DFT results

## Ti5Rh3 (space group P63/mcm), neutral rhodium-site vacancy, Ti-rich limit, 32-atom supercell
optB88-vdW results
remark: doubtful: it includes the strain energy of another functional's geometry
E_form: 1.56 eV

## HgGaTeI (space group P3m1), freestanding sheet, layer count 2
PET-OMat-S+D3(BJ) (machine-learned potential) results
cleaving energy: 0.28 J m-2

## (001)-oriented TiTaSb surface (space group I4/mmm), 21.4 Å thick layer
r2SCAN+SOC results
surface energy per unit area: 0.83 J m-2

## MnB4 (manganese tetraboride), (010) surface slab, ≈11 Å thick, B → Ga substitution at the outermost B sites
HSE06 results
remark: doubtful
magnetic moment: 0.16 μ_B/atom